Calculated properties

Q: What does r2SCAN+rVV10 give for IrSr₃Ba [#36]?
A: The net spin moment is 0.06 μB/atom.

Task: estimate the r2SCAN+rVV10 result for Mn(C4H4N2)2(SeCN)2 [C2/m].
Answer: net spin moment 0.00 μB/atom

Q: What does r2SCAN meta-GGA give for Y₇GdO₁₂ [#24]?
A: The net spin moment is 0.35 μB/atom.

Task: estimate the r2SCAN meta-GGA result for stannite SnMnCu₂Se₄.
Answer: net spin moment 0.00 μB/atom

Task: estimate the r2SCAN+U result for double perovskite IrNiLa₂O₆.
Answer: net spin moment 0.10 μB/atom

Q: What does r2SCAN+rVV10 give for Sr2CuGa [R3m]?
A: The net spin moment is 0.06 μB/atom.

Task: estimate the r2SCAN+rVV10 result for CeYC2Cl2 [Cm].
Answer: net spin moment 0.15 μB/atom

Task: estimate the r2SCAN+rVV10 result for UBiSe₄ [#12].
Answer: net spin moment 0.00 μB/atom